[DFT-PBEsol] AlGa2PO7 (Cm): compression modulus = 167 GPa
[SG4] Mg2SiGeP4 (I-4): compression modulus = 73 GPa
[DFT-PBEsol] Mg2ZnCd3Se6 (P1): compression modulus = 52 GPa
[DFT-PBEsol] MgN6 (Fddd): compression modulus = 9 GPa